Simulation summary

r2SCAN + SOC gives hole transport in NbBaF₇ (P2₁/m) (remark: The holes are so heavy that they may hop rather than move in bands, which the calculation assumes) a peak τ-scaled power factor σS²/τ at 300 K of 8.8 ×10¹⁰ W/(m K² s), a peak τ-scaled power factor σS²/τ at 600 K of 11 ×10¹⁰ W/(m K² s) and a peak τ-scaled power factor σS²/τ at 900 K of 9.8 ×10¹⁰ W/(m K² s).
r²SCAN predicts that Ga₄Sr₃O₉ (P1̄) has an electron Fröhlich coupling constant of 2.29, a stabilisation energy of the electron polaron of 117 meV, a polaron effective mass m*p (electron) of 0.60 mₑ and an effective longitudinal optical phonon frequency of 50 meV.
r²SCAN predicts that ScSeS (P1̄) has a specific heat capacity at constant volume cV (T = 298 K) of 0.443 J g⁻¹ K⁻¹.
r²SCAN gives V₂Ba₂O₇ (P1̄) (600 K) a 3rd-order/2nd-order force ratio in percent for thermal displacements with classical statistics of 21, a percentage contribution of four-phonon processes to the scattering of heat-carrying phonons of 24 and a percentage contribution of tunneling to thermal conductivity of 55.
r²SCAN predicts that ReGd₂O₅ (P4/n) has an rms displacement of Gd along c at 298 K of 0.068 angstrom, a root-mean-square displacement of gadolinium perpendicular to the c axis at 298 K of 0.068 angstrom, an rms displacement of Re along c at 298 K of 0.054 angstrom, a root-mean-square displacement of rhenium perpendicular to the c axis at 298 K of 0.061 angstrom, an rms displacement of O along c at 298 K of 0.087 angstrom and a root-mean-square displacement of oxygen perpendicular to the c axis at 298 K of 0.078 angstrom.
PBEsol + SOC predicts that Pd₃Te₂ (Cmcm) has a plasma energy ħω_p of 4.5 eV, an rms Fermi velocity of 0.51 ×10⁶ m/s, a total DOS at the Fermi level (both spins) of 0.57 per eV per atom, an EPC constant λ of 0.71, a transport e-ph coupling strength (λtr) of 0.71 and a λtr-weighted median phonon energy of 9.2 meV.
r²SCAN gives Zn₃Rb₂S₄ (Ibam) a highest longitudinal-optic (LO) polar mode frequency of 330 cm-1.
r2SCAN+U predicts that Sr3LaMn2W2O12 (P1) has an average vibrational frequency of the strontium atoms of 132 cm-1, an average vibrational frequency of the lanthanum atoms of 122 cm-1, an average vibrational frequency of the manganese atoms of 199 cm-1, an average vibrational frequency of the tungsten atoms of 187 cm-1 and an average vibrational frequency of the oxygen atoms of 398 cm-1.
r2SCAN+rVV10 gives C₁₂H₄F₆ (C2/c) a vibrational free energy F_vib at T = 50 K of 164 meV per atom, a vibrational free energy F_vib at T = 100 K of 163 meV per atom, a vibrational free energy F_vib at T = 200 K of 156 meV per atom, a vibrational free energy F_vib at T = 298 K of 146 meV per atom, a vibrational free energy F_vib at T = 600 K of 91 meV per atom and a vibrational free energy F_vib at T = 1000 K of -24 meV per atom.
r2SCAN + SOC predicts that hole transport in SrGeWO₆ (P312) (remark: The holes are so heavy that they may hop rather than move in bands, which the calculation assumes) has a Seebeck coefficient α for a doping density of 1e+18/cm³ at 600 K of 869 μV K⁻¹, a Seebeck coefficient α for a doping density of 1e+19/cm³ at 600 K of 671 μV K⁻¹, a Seebeck coefficient α for a doping density of 1e+20/cm³ at 600 K of 473 μV K⁻¹ and a Seebeck coefficient α for a doping density of 1e+21/cm³ at 600 K of 276 μV K⁻¹.
r²SCAN predicts that MoSrBa₂O₆ (C2/m) has an enthalpy of formation of -2.87 eV/atom.
r²SCAN predicts that CuAg₂AsO₄ (P1) (remark: signs depend on the cell's orientation) has an electrooptic constant r11 of 18.3 pm/V, an electrooptic constant r53 of 12.0 pm/V, an electrooptic constant r62 of 8.72 pm/V, an electrooptic constant r31 of 8.22 pm/V, an electrooptic constant r22 of -6.73 pm/V and an electrooptic constant r42 of -5.26 pm/V.
r2SCAN+U gives Y2ZnNiO6 (R-3) a highest longitudinal-optic (LO) polar mode frequency of 690 cm-1.
HSE predicts that orthorhombic NaClO₄ (Cmcm) has an electronic contribution to the dielectric constant of 2.14, a n of 1.46, a birefringence magnitude of 0.015, a sub-gap reflectivity R of 0.035 and an electronic contribution to the polarizability of 5.20 Å³ per formula unit. When NaClO4 (Cmcm) is measured, the refractive index is 1.4617 (orthorhombic, at 589 nm) and the size of the birefringence is 0.012.
r²SCAN gives IrSi₃P₂ (P1) an electron Fröhlich coupling constant of 0.123, a stabilisation energy of the electron polaron of 4.5 meV, a polaron effective mass m*p (electron) of 0.31 mₑ, a Fröhlich electron-phonon coupling parameter for holes of 0.148, a polaron binding energy Ep (holes) of 5.4 meV and a hole polaron effective mass of 0.57 mₑ.
r²SCAN gives Mg2CdZn2S5 (I-4m2) (at 600 K) a frequency below which phonons contribute 50% of κL in 100 nm grains of 66 cm-1 and a frequency below which phonons contribute 90% of κL in 100 nm grains of 153 cm-1.
r2SCAN + SOC predicts that hole transport in GaInCu₂S₄ (I4̄2m) (remark: The undoped crystal's own electrons and holes change the coefficient by 10 μV/K or more up to 10¹⁸ per cm³ at 600 K and up to 10¹⁹ at 900 K, and the second set's often at heavier doping and lower temperature too. Those values, of which some even have their sign reversed, hang on the gap, and on giving electrons and holes the same relaxation time. r2SCAN usually makes a gap too narrow. HSE06 gives these bands a gap of 1.42 eV) has a Seebeck coefficient α for a doping density of 1e+18/cm³ at 300 K of 562 μV K⁻¹, a Seebeck coefficient α for a doping density of 1e+19/cm³ at 300 K of 368 μV K⁻¹, a Seebeck coefficient α for a doping density of 1e+20/cm³ at 300 K of 194 μV K⁻¹ and a Seebeck coefficient α for a doping density of 1e+21/cm³ at 300 K of 75 μV K⁻¹.
r2SCAN+U and HSE06 gives LiMnO(PO4) (P-1) a highest longitudinal-optic (LO) polar mode frequency of 1177 cm-1.
r²SCAN predicts that PtK₂S₂ (Immm) (300 K) has a lattice thermal conductivity along the a axis within a single 100 nm grain of 6.3 W/(m K), a lattice thermal conductivity κL of an individual 100 nm crystallite along the b axis of 1.2 W/(m K) and a lattice thermal conductivity κL of an individual 100 nm crystallite along the c axis of 1.3 W/(m K).
r²SCAN predicts that AgInS2 (R-3m) has an E_hull of 44 meV per atom, a cohesive energy Ec of 3.33 eV/atom and a mass density of 5.97 g/cm^3. When AgInS2 (chalcopyrite, I-42d) is measured, the density is 5 g/cm³ (low-temperature form).
r²SCAN predicts that PtCuF₆ (Cc) (600 K) has a phonon frequency below which 50% of the heat is carried of 54 cm-1 and a phonon frequency below which 90% of the heat is carried of 164 cm-1.
r2SCAN + SOC predicts that BiP5 (P21/m) (remark: The undoped crystal's own electrons and holes change the coefficient by 10 μV/K or more up to 10²⁰ per cm³ at 300 K, up to 10²⁰ at 600 K and up to 10²⁰ at 900 K, and the second set's often at heavier doping and lower temperature too. Those values, of which some even have their sign reversed, hang on the overlap, and on giving electrons and holes the same relaxation time. r2SCAN can close a real gap. HSE06 gives these bands no gap) has a Seebeck coefficient along the maximum-conductivity direction at zero doping and T = 300 K of -28 μV K⁻¹, a Seebeck coefficient along the maximum-conductivity direction at zero doping and T = 600 K of -30 μV K⁻¹, a Seebeck coefficient along the maximum-conductivity direction at zero doping and T = 900 K of -27 μV K⁻¹, a Seebeck coeff. (intrinsic, 2nd most conductive direction, 300 K) of 19 μV K⁻¹, a Seebeck coeff. (intrinsic, 2nd most conductive direction, 600 K) of 37 μV K⁻¹ and a Seebeck coeff. (intrinsic, 2nd most conductive direction, 900 K) of 51 μV K⁻¹.
r²SCAN gives Ti(SO4)2 (R3) (remark: signs depend on the cell's orientation) a piezoelectric strain coefficient d11 of 2.8 pC/N, a piezoelectric strain coefficient d14 of -6.2 pC/N, a piezoelectric strain coefficient d15 of 2.5 pC/N, a piezoelectric strain coefficient d22 of -2.8 pC/N, a piezoelectric strain coefficient d31 of -2.8 pC/N and a piezoelectric strain coefficient d33 of 5.2 pC/N.
HSE06 + SOC predicts that holes in CaPtO3 (Cmcm) has a Seebeck coefficient α for a doping density of 1e+18/cm³ at 600 K of 819 μV K⁻¹, a Seebeck coefficient α for a doping density of 1e+19/cm³ at 600 K of 621 μV K⁻¹, a Seebeck coefficient α for a doping density of 1e+20/cm³ at 600 K of 422 μV K⁻¹ and a Seebeck coefficient α for a doping density of 1e+21/cm³ at 600 K of 225 μV K⁻¹.